| formula | symmetry | system | theory | remark | result |
|---|---|---|---|---|---|
| tetragonal Al2B3N5 | I-4m2, #119 | P = 2 GPa | HSE06+BSE | - | Eb (lowest direct exciton) 0.332 eV; refractive index n at 589 nm with electron-hole interaction 2.107 |
| orthorhombic Cu2ZnSiSe2Te2 | Fmm2, #42 | - | DFT (LDA) | - | Debye temperature ΘD from the average sound velocity 266.6 K |
| rhombohedral ScRbO2 | R-3m, #166 | - | DFT-r2SCAN | - | strong-absorption edge at α = 10 × 10⁴ cm⁻¹ 4.777 eV; optical reflectivity at a wavelength of 589 nm 11.17 %; real part of the complex refractive index at 589 nm 2.004; imaginary refractive index (589 nm) 0.000; real part of the complex refractive index at 193 nm 2.096; imaginary refractive index (193 nm) 0.551 |
| rhombohedral Sb3GaS3Se3 | R3, #146 | - | SevenNet-l3i5 (machine-learned potential) | doubtful: it relaxed to a cell whose proportions differ from the given one's by over 8% | lowest optical-branch frequency at the BZ center (negative for an imaginary mode) 24.22 cm⁻¹ |
| tetragonal CuZnHgBO4 | I-4, #82 | - | DFT-r2SCAN | - | mean atomic volume 11 Å³/atom |
| tetragonal YAlIn2N4 | P-42m, #111 | - | PET-OMat-S (machine-learned potential) | - | G_Hill 50.28 GPa; Young's modulus (Voigt–Reuss–Hill average) 133.4 GPa; stiffness matrix element C11 178.3 GPa; stiffness matrix element C12 109.1 GPa; stiffness matrix element C13 104.3 GPa; stiffness matrix element C33 166.4 GPa |
| tetragonal BeZnSnPbP4 | I-4, #82 | - | HISS | - | calculated Eg (direct) 1.480 eV; orientationally averaged effective hole mass (harmonic average) 0.214 m_e |
| tetragonal PtAu2In | P4/mmm, #123 | - | DFT-PBEsol | - | basal-plane ρλ 9.353 10⁻¹⁶ Ω m²; product of resistivity and electron mean free path along the c direction 10.75 10⁻¹⁶ Ω m² |
| trigonal MnNiPdS6 | P312, #149 | - | SCAN+rVV10 | not the ground state | formation energy from the elements -0.5 eV atom⁻¹ |
| monoclinic CdBi2Te2Se2 | C2, #5 | - | r2SCAN-L | - | electron effective mass 0.20 m_e |
| LaCuO | P4/nmm | - | DFT-HSE06 | - | calculated Eg 0.0 eV |
| AlIn3P4 | Pm-3m | - | DFT (LDA) | - | lowest optical-branch frequency at the BZ center (negative for an imaginary mode) 46.55 cm⁻¹ |
| trigonal Ti5MoN6 | P-3m1, #164 | - | DFT (LDA) | doubtful: it includes the strain energy of another functional's geometry | formation energy from the elements -1.9 eV atom⁻¹ |
| Ti3MnFe2 | P4/mmm | at 8 GPa | WC | - | DOS near EF (about ±0.2 eV) 0.594 states/eV per atom; spin polarisation in the vicinity of the Fermi level -29.04 %; largest on-site spin moment 0.417 μB |
| ZrAgGa2 | P4/mmm | - | DFT-r2SCAN | - | crystallographic density Dx 8.024 g/cc; avg. NN distance rNN 2.887 Å; lattice parameter a 4.212 Å; lattice constant c 3.948 Å; average distance from the Ga site to its 12 nearest neighbors 2.917 Å |
| trigonal Hf2ZrSe2Te4 | P3m1, #156 | +1.6% strain applied along the [11-20] axis | r2SCAN+D3(BJ) | without LO-TO splitting | ω_max(Γ) 236 cm⁻¹ |